Simulation summary

Calculations on 4H-SiC (P63mc) (+0.8% uniaxial strain along [11-20]) with HSE06 hybrid DFT yield a calculated lowest direct bandgap of 4.421 eV. Measurements on unstrained SiC (cubic, F-43m) find a smallest direct gap of 6.0 eV (300 K).
With HISS, we obtain for W2TiMoTe8 (P-6m2) (+0.75% uniaxial strain along [11-20]) (remark: doubtful) a calculated lowest direct bandgap of 0.990 eV.
With HSE06 hybrid DFT, we obtain for LiTiPdTl (F-43m, cubic) a calculated lowest direct bandgap of 1.329 eV and a harmonic mean of the directional hole effective masses of 0.777 m_e.
With CAM-B3LYP, we obtain for NaZnSb (F-43m, cubic) a calculated lowest direct bandgap of 3.019 eV.
With v2-sregTM, we obtain for ZnTaVO6 (P1) (+3% biaxial strain in the (001) plane) a calculated lowest direct bandgap of 2.594 eV.
Calculations on LiLa2AuO2Se2 (P-4m2) (+2.4% biaxial strain in the (001) plane, other dimensions held) with r2SCAN+D3(BJ)-ATM yield a calculated lowest direct bandgap of 1.510 eV.
With r2SCAN0, we obtain for MgCdHgSe3 (Imm2) a calculated lowest direct bandgap of 2.331 eV.
Calculations on NaAlSe2 (C2, monoclinic) (+1.2% uniaxial strain along [010]) with HSE06 hybrid DFT yield a calculated lowest direct bandgap of 3.771 eV.
With HSE06 hybrid DFT, we obtain for Ga7P3As2Sb2 (R3m, rhombohedral) a calculated lowest direct bandgap of 0.314 eV and a harmonic mean of the directional hole effective masses of 0.187 m_e.
With DFT-LDA, we obtain for Ga2TeS (P63mc, hexagonal) (at 3 GPa) a calculated lowest direct bandgap of 0.353 eV.
Calculations on CdMgZn2Te4 (I-4, tetragonal) with r2SCAN+D3(BJ) yield a calculated lowest direct bandgap of 1.964 eV.
Calculations on BeCdZn2S4 (R3m, rhombohedral) with HSE06 hybrid DFT yield a calculated lowest direct bandgap of 2.870 eV.